Task: estimate the DD-r²SCAN result for a S_Si center in zincblende Si0.5Ge0.5 (atomically ordered alloy, net magnetization 1 μB/cell (q = +1), 0 μB/cell (q = 0)) (remark: from an extrapolated curve; such barriers missed their lab check, and real ones can be far lower).
Answer: classical activation energy for electron capture at charge +1, from the CC diagram 1.42 eV

Task: estimate the ωB97M-V/C-PCM//B3LYP-D4 result for the aqueous cleavage of the Si-N bond of Si(OPO(OH)2)(OH)2-NHSiH3 (a cluster model of nitride in phosphoric acid) by HF with H3O⁺ (explicit solvation by 3 extra waters, 1 molar etchant in preassociated form, associative channel) (remark: this method missed its lab check; ωB97M-V's Si-N barriers are far below those from measured etch rates).
Answer: ΔG‡ at 25 °C (maximum rise in G from the reactants or any prior minimum) 17.7 kJ/mol and decadic logarithm of the Eyring–Polanyi rate per bond in s⁻¹ at 25 °C with the pre-formed etchant complex at 1 mol dm⁻³ 9.7

Task: estimate the PBEsol result for the band of the rock of CH3 bonded to N (the 4th highest in wavenumber of 4 such; one mode per cell) at the reacting site after the step N-H* + SiMe2(NMe2)2 → N-SiMe2(NMe2)* + HNMe2 on (0001) face of beta-Si3N4 carrying 6.0 NH2 sites and 6.0 NH sites per nm² (computational cell 1.5 nm² in area) (remark: not checked against measurements; the product may have lower forms; rough, from few k-points).
Answer: IR intensity per cell summed over both in-plane directions 0.9 km/mol

Q: What does r²SCAN give for Ag on W's site in amorphous WN (mean over sites) (remark: not checked against measurements; a learned potential made the glass; some hops differ from the host atom's; sites were chosen for an easy hop of the host's atom)?
A: The E_bind to an adjacent W vacancy (> 0 for attraction) is -0.13 eV.

Task: estimate the PBEsol on r²SCAN+rVV10 geometries result for Y in place of Hf paired with a vacancy of O at the 180° domain wall on (100) in polar orthorhombic (Pca21) HfO2 (with the tetragonal pattern kept and the polar layers in register, charge +1, defect at (0.5, 0, 0.5) and (0.25, -0.25, 0.75) of the non-polar parent's cell, 3-fold O site, one defect per 51 Å² of wall) (remark: not checked against measurements; the wall slides freely from some places; the fixed cell favours places midway through a step; uncorrected for its images' field, which can attract the wall).
Answer: defect binding energy at the domain wall, where positive values favor binding 0.485 eV

Task: estimate the scalar-relativistic LDA result for a pair of neutral Cu and Hg atoms in vacuum (lowest state found, head-on (180° c.m. scattering), c.m. energies) (remark: not checked against measurements).
Answer: minimum internuclear distance at a collision energy of 1 eV 1.947 Å, minimum internuclear distance at a collision energy of 3 eV 1.824 Å, minimum internuclear distance at a collision energy of 10 eV 1.622 Å, minimum internuclear distance at a collision energy of 30 eV 1.399 Å, minimum internuclear distance at a collision energy of 100 eV 1.136 Å and minimum internuclear distance at a collision energy of 300 eV 0.895 Å

Task: estimate the PBE0-D3(BJ)/SMD//B3LYP-D4 with no outer waters result for the aqueous conversion of [Cu(NH3)3(H2O)2]²⁺ (square pyramidal, doublet) to [Cu(NH3)3(H2O)3]²⁺ (octahedral, doublet) (balanced by liquid water) (remark: not checked against measurements).
Answer: standard free energy change ΔG° at 25 °C 4.3 kJ/mol

Task: estimate the ωB97M-V//ωB97X-D3(BJ) result for gaseous ZnCl2(AsH3) (name: (arsine)dichlorozinc).
Answer: Zn 4s weight in the excess-electron MO of the relaxed anion 57 %, Cl 3p weight in the excess-electron MO of the relaxed anion 20 %, excess-electron orbital weight outside the occupied free-atom shells (relaxed anion) 17 % and root-mean-square radius of the excess electron's orbital at the optimized anion geometry 2.1 Å

Q: What does PBEsol ΔSCF on r²SCAN+rVV10 geometries give for a Mg atom (bonded to 7 C, and to O of the surface) of intact adsorbed MgCp2 on (101) surface of α-cristobalite SiO2 with a single-silanol density of 4.9 nm⁻² (surface coverage 0.61 nm⁻²) (remark: its lab check passed, but had no case like this; partly dissociated, with a bond stretched by over 18%; its calibration, in a metal, may not carry over)?
A: The Mg 2p3/2 core-level binding energy (CLBE, from the surface's pre-adsorption vacuum level, aligned to one measured peak) is 56.21 eV.

Task: estimate the LAK on r²SCAN geometries result for an O atom (neighbours Zn at 1.95 Å (which has 4 O), In at 2.27 Å (4 O), In at 2.30 Å (6 O), In at 2.35 Å (6 O); 3.31 Å from the defect) at an O vacancy (charge +1; the missing O was bonded to 2 In and 1 Ga; nearest metals In at 2.0 Å, In at 2.1 Å, Ga at 2.8 Å, Zn at 3.7 Å and Ga at 3.8 Å) in amorphous In-Ga-Zn-O (In:Ga:Zn = 2:1:1) (remark: a learned potential made the glass; this form is never the stable one in HSE06).
Answer: Ns↑ − Ns↓ in the atom's PAW sphere 0.005 electrons and l = 1 projected spin population in the atom's PAW augmentation sphere 0.057 electrons

Q: What does r²SCAN+rVV10 give for P42/nmc-phase Hf0.5Zr0.5O2 whose cation sites are 6.25% Gd and whose O sites are 1.56% vacant, the vacancies compensating the dopant (epitaxially strained to the (111) plane of the polar phase at -3% biaxial strain, in its own lowest-energy orientation, single Hf15Zr15Gd2O63 SQS) (remark: the tetragonal cell is distorted, and is tetragonal only on average)?
A: The average Bader charge per Gd atom is 2.22 e, the average Bader charge per Hf atom is 2.72 e, the average Bader charge per Zr atom is 2.69 e and the average Bader charge per O atom is -1.36 e.

Task: estimate the PBEsol result for diffusion of the Al self-interstitial along the coincidence interface of RuAl(110) with Ti-terminated TiN(111) (commensurate 13:21 interface supercell, rotated 11.3°, TiN strained 1.7%/-1.2%) (remark: the same calculation in r2SCAN missed its lab check; an idealized interface; the defect's lowest form includes an antisite, and might come apart).
Answer: segregation energy of the defect from the RuAl lattice interior (negative = trapped at the boundary) -1.96 eV

Q: What does r²SCAN+rVV10 give for vacancy-compensated Ba-doped Pca2₁ HfO2, Ba on 3.12% of cation sites and vacancies on 1.56% of O sites ((001) film, εxx = εyy = +1%, single SQS cell (Hf31BaO63))?
A: The average Born effective charge of Ba is 2.85 e, the average Born effective charge of Hf is 5.18 e and the average Born effective charge of O is -2.59 e.

Q: What does HSE06 on r²SCAN geometries give for an O atom (bonded to 1 In and 2 Ga; 3.12 Å from the defect) at interstitial H (charge -1; as H on metal; nearest metals In at 1.9 Å, In at 2.0 Å, Zn at 2.8 Å, In at 2.9 Å and Ga at 3.2 Å) in amorphous In-Ga-Zn-O (In:Ga:Zn = 1:4:1) (remark: such values missed their lab check; a learned potential made the glass; usually not the lowest form at this charge)?
A: The ¹⁷O quadrupole coupling C_Q (eQV_zz/h) is 4.56 MHz.

Task: estimate the PBEsol result for an anatase cell of 8 TiO2 units with yttrium replacing 1 of the titanium atoms and 1 H in the interstices (lowest-energy configuration found, relaxed to zero stress, space group P1, parent anatase axes with a ≤ b, single domain at 0 K and constant strain) (remark: the same calculation in r2SCAN+rVV10 missed its lab check; functionals disagree over twofold along one direction; the cell is polar, so this may be a frozen ferroelectric's response).
Answer: mean static relative permittivity 59.6, static dielectric constant along a 44.7, static permittivity εb 109 and zero-frequency relative permittivity for E ∥ c 25.6

Q: What does HSE06 on r²SCAN+rVV10 geometries give for vacancy-compensated Be-doped Pca2₁ HfO2, Be on 3.12% of cation sites and vacancies on 1.56% of O sites (stress-free, single Hf31BeO63 special quasirandom structure, collective polarization reversal through the nonpolar tetragonal intermediate) (remark: not checked against measurements; the tetragonal structure is distorted)?
A: The barrier height for polarization switching is 51.6 meV per formula unit.

Task: estimate the harmonic transition-state theory on RPBE//rev-vdW-DF2 result for the reaction H2* → 2 H* on Ru(0001) precovered with 2.5 chd per nm² (1.59 nm² cell, chd: 1,3-cyclohexadiene).
Answer: log10 of the reverse reaction rate per site in s⁻¹ at unit coverages and 300 °C 7.8 and base-10 logarithm of the reaction probability per incident gas molecule at 300 °C, if not blocked by the layer -2.0

Q: What does B3LYP-D4/C-PCM give for the first transition state in the aqueous cleavage of the Si-N bond of SiF-NH at a corner of the cage Si4(NH)6, whose other corners bear H (a cluster model of silicon nitride) by HF2⁻ (3 further explicit waters, etchant at 1 mol/L, associative path; at this point: Si-F forms and H transfer)?
A: The interatomic distance r(Si-N) for the bond to the departing group is 1.729 Å, the imaginary frequency magnitude is 145 cm-1, the forming Si–F bond distance is 2.313 Å and the angle of the bond being formed to the leaving-group bond is 81 degrees.

Task: estimate the transition-state theory on CCSD(T)//PBE0-D3(BJ) with Lindemann falloff result for the gas-phase reaction CH3CH(OH)CH2NCH2 → CH3CHCHNCH2 + H2O (remark: the same calculation in ωB97M-V missed its lab check on main-group rates).
Answer: log10 of the rate constant in s⁻¹ at 300 °C in 100 Pa of N2 -10.9

Task: estimate the CCSD(T)//ωB97X-D3(BJ) result for the gas-phase dissociative electron attachment e⁻ + ZrMeF3 → ZrMeF2⁻ + F (remark: not checked against measurements).
Answer: thermodynamic threshold (T = 0 K) 5.95 eV

Q: What does LC-ωPBE-D3(BJ)/SMD//B3LYP-D4 give for the aqueous cleavage of the Si-O bond of Si(CH3)2(CH2OC(O)(C(CH3)(=CH2)))-OCH3 by acid hydrolysis with H3O⁺ (explicit solvation by 3 further H2O, 1 mol dm⁻³ etchant, by an associative mechanism) (remark: this method missed its lab check; the change with temperature is unreliable)?
A: The decadic logarithm of the Eyring–Polanyi rate per bond in s⁻¹ at 80 °C with etchant at 1 mol dm⁻³ is 2.1 and the decadic logarithm of the Eyring–Polanyi rate per bond in s⁻¹ at 160 °C with etchant at 1 mol dm⁻³ is 2.2.

Task: estimate the RPBE result for a F_N center in B1 zirconium(III) nitride (remark: not checked against measurements).
Answer: principal value of the isotropic elastic dipole tensor, P (positive = expansive) 7.5 eV

Q: What does B2GP-PLYP-D3(BJ)//ωB97X-D3(BJ) give for gaseous GaCl (name: gallium monochloride)?
A: The vertical IE is 9.93 eV.

Task: estimate the r²SCAN+rVV10 result for the band of the Si-O stretch of O bonded to two Al and Si (mixed with the skeletal bend at Si bonded to two C, N and O; one mode per cell) at the reacting site after the step O-H* + SiMe2(NMe2)2 → O-SiMe2(NMe2)* + HNMe2 on hydroxylated (0001) surface of α-Al2O3 at a bridging OH coverage of 15.3 nm⁻² (computational cell 1.4 nm² in area) (remark: not checked against measurements; the product may have lower forms).
Answer: out-of-plane IR intensity per cell 180 km/mol

Task: estimate the ωB97M-V//ωB97X-D3(BJ) result for gaseous W(CO)3(SMe2) (name: tricarbonyl(dimethyl sulfide)tungsten) (remark: not checked against measurements).
Answer: adiabatic ionisation potential (AIP) 6.87 eV

Task: estimate the r²SCAN+rVV10 result for the reaction As-As + H2O → As-OH + H-As of one molecule with one As-As bond in glassy As2Se3 (at one 2.57 Å bond picked as typical, with the attacked As bonded to 2 Se and 1 As, and the leaving As to 2 Se and 1 As at angles of 96° and 97° to the bond, with the molecule beside it, before it reacts) (remark: a learned potential made the glass).
Answer: net charge on the attacked As by Bader partitioning 0.35 e, leaving As Bader charge 0.40 e, Bader charge on the O atom of the molecule -1.26 e and q_Bader(transferred H) 0.60 e

Task: estimate the transition-state theory on r²SCAN+rVV10 result for the reaction Hf(NO3)4 → HfN4O12* (with its ring open) at a full inhibitor layer of (dimethylamino)trimethylsilane (bound by SiMe3(NMe2) → SiC5H14N* + ½ H2; 2.0 per nm²) on W (110), bare (surface cell area 1.48 nm², p = 10 Pa) (remark: not checked against measurements; an upper limit; other bonds change too; the adsorbed precursor is ionized, so this holds only at about one per cell; the inhibitors move aside, over an unknown barrier; with estimated vibrations).
Answer: base-10 logarithm of the per-site net rate in s⁻¹ at 150 °C, assuming no competing reactions 4.1, base-10 logarithm of the per-site net rate in s⁻¹ at 250 °C, assuming no competing reactions 4.0 and base-10 logarithm of the per-site net rate in s⁻¹ at 350 °C, assuming no competing reactions 4.0

Q: What does B2GP-PLYP-D3(BJ)//ωB97X-D3(BJ) give for the gas-phase dissociation MoCl4(OtBu) → MoCl4 + OtBu (remark: not checked against measurements)?
A: The bond dissociation energy at 0 K is 2.83 eV.

Q: What does r²SCAN+rVV10 give for a C atom (in C4H10Ga; bonded to 3 H and C; one of 2 alike) of reacted GaEt3 (split into C4H10ClGa (with Cl from the slab, with no bond to the surface) and C2H5 (on Si)) on Cl-terminated Si(100)-(2×1) (one Cl per dimer atom) (surface coverage 0.85 nm⁻²) (remark: other products may be lower)?
A: The r(C-H) is 1.09 Å, the C–C bond length is 1.53 Å and the height relative to the topmost heavy atom of the surface before adsorption is 3.3 Å.

Task: estimate the r²SCAN-D4//ωB97X-D3(BJ) result for gaseous Rh(PMe3) (name: (trimethylphosphine)rhodium) (remark: not checked against measurements).
Answer: vertical IE 6.23 eV and adiabatic ionisation potential (AIP) 6.07 eV

Task: estimate the r²SCAN result for a free-standing (110) slab, 0.68 nm thick, of tetragonal moly disilicide (I4/mmm) (3 layers of atoms, upper face decorated with ordered fluorine adatoms (5.6 nm⁻²), J ∥ [1-1-1], T = 300 K, decomposed by projected weight in spheres around the atoms).
Answer: relative contribution of adsorbed fluorine to the ballistic conductance 2.1 %, proportion of the total ballistic conductance G_bal on the Mo and Si atoms of plane 1 from the top 47.0 %, proportion of the total ballistic conductance G_bal on the Mo and Si atoms of plane 2 from the top 8.1 % and proportion of the total ballistic conductance G_bal on the Mo and Si atoms of plane 3 from the top 42.8 %

Task: estimate the r²SCAN+rVV10 result for tetragonal (P42/nmc) ZrO2 with Y on 12.5% of the cation sites and compensating vacancies on 3.12% of the O sites (clamped to the polar phase's (111) plane at -2% biaxial strain, in its own lowest orientation, one quasi-random Zr28Y4O62 cell).
Answer: ECN(Y) 7.8, average bond length of Y 2.324 Å, ECN(Zr) 6.8, average bond length of Zr 2.152 Å, ECN(O) 3.5 and average bond length of O 2.169 Å